Relaxed structures from a DFT study of the aqueous cleavage of the Ga-Sb bond of GaCl2(H2O)-SbH2 (a cluster model of GaSb) by HF; 3 further explicit waters

They can include metastable forms and fragments. Learned potentials proposed many of the starting structures.

An intermediate (2 Cl, 1 F, 1 Ga, 11 H, 4 O and 1 Sb atoms, singlet), relaxed in B3LYP-D4 in a continuum of water:
20
pbc="F F F"
O 1.262 0.219 0.065
Ga -0.568 0.239 1.091
Cl 0.682 0.77 2.933
Cl -2.61 0.708 2.004
Sb -0.419 3.403 0.302
F -1.258 0.129 -0.649
O -0.581 -1.744 1.345
O 0.531 -1.005 -2.221
O 0.492 -3.16 -0.542
H -0.212 -2.047 2.192
H 1.223 -0.24 -0.814
H 0.95 4.197 -0.352
H -1.504 4.125 -0.808
H 0.54 -2.529 -1.297
H -0.157 -2.314 0.613
H 2.004 -0.163 0.562
H -0.096 -3.873 -0.836
H -0.309 -0.573 -1.948
H -0.676 4.6 1.498
H 0.706 -0.743 -3.137
